{"formula": "C7H6N4S", "sg": "P-1, no. 2", "xc": "r2SCAN+rVV10", "energy above hull [meV/atom]": 306, "cohesive energy [eV/atom]": 4.89, "density [g/cm³]": 1.57}